Computed values

Ru3Ir4 (I4/mmm) was studied in MACE-MPA-0 (machine-learned potential), where its volume per atom equals 14.2 A^3/atom.
MnTiF₆ (#225) (-1% biaxial strain in the (111) plane) was studied in PET-OMat-S (machine-learned potential), where its ΔE vs. the undeformed cell equals 0.475 meV atom⁻¹ and its average in-plane normal stress (+ tensile, − compressive) equals -0.658 GPa.
Within HSE06+BSE, SiO₂ (#9) is found to have a binding energy E_bind of the lowest momentum-direct exciton of 1.434 eV and a real part of the complex refractive index at 589 nm with excitonic effects of 1.552. In the lab, SiO2 (Cc) shows a refractive index of 1.47 (tridymite, at 589 nm, average over directions). In the lab, SiO2 (α-quartz, P3121) shows an exciton binding energy of 0.6 eV (single crystal, approximate, absorption edge minus first exciton peak).
Hg2ZnSeTe2 (P3m1) was studied in Stillinger-Weber (force field), where its second-order elastic constant C44 equals 16.73 GPa, its ν_H equals 0.348, its polycrystalline longitudinal sound velocity equals 3.055 km/s, its transverse wave speed c_T in a polycrystalline solid equals 1.476 km/s and its θ_D from elastic constants equals 159.7 K.
Within DFT-r2SCAN, SrCuZnAs₂ (#22) (F222 order) is found to have a volume per atom of 20.5 A^3/atom.
Within rev-vdW-DF2, MoOBr₂ (#12) (+3.6% biaxial strain in the (100) plane, other dimensions held) is found to have a mean density of states in a window of roughly ±0.2 eV centred on E_F of 0.448 states/eV per atom, a ΔE vs. the undeformed cell of 42.31 meV atom⁻¹ and an average in-plane normal stress (+ tensile, − compressive) of 8.019 GPa.
B3N (Cmmm) was studied in optPBE-vdW, where its volume per atom equals 15.3 A^3/atom.
Ga₇N₂P₅ (#119) (+2.25% uniaxial strain along [001]) was studied in DFT-PBEsol, where its volume per atom equals 17.4 A^3/atom.
Sc₂BiSbSe₆ (#8) (+3% shear strain between [001] and [010]) was studied in r2SCAN+D3(BJ), where its theoretical minimum direct band gap equals 1.155 eV.
Within rev-vdW-DF2, Ga₂AlN₂Sb (#186) is found to have a volume per atom of 16.4 A^3/atom.
Ni₂Se₃ (#11) was studied in MACE-MPA-0 (machine-learned potential), where its E_f equals -0.28 eV per atom.
TeAsBr (#156) was studied in vdW-DF-cx, where its m_e* equals 0.21 m₀.
Within DFT-HSE06, Ga₂AlAs₃ (#36) (-0.5% uniaxial strain along [100]) is found to have a theoretical minimum direct band gap of 1.780 eV, a ΔE vs. the undeformed cell of 0.248 meV atom⁻¹ and a uniaxial tensile stress (negative in compression) of -0.618 GPa.
Within rev-vdW-DF2, SeO2Cl2 (Fdd2) (at 4 GPa) is found to have a volume per atom of 18.5 A^3/atom.
Within rVV10, TiVSTe₃ (#156) is found to have an E_f of -0.61 eV per atom.
BaRhSO₆ (#149) was studied in DFT-PBEsol, where its spin polarization near the Fermi level equals -54.06 % and its largest atomic spin magnetic moment equals 0.496 Bohr magnetons.